Computed values

orthorhombic Sb2S3 by DSH → calculated lowest direct band-gap energy E_dir 1.850 eV [expt.: smallest direct gap = 1.72 eV (single crystal, optical absorption)]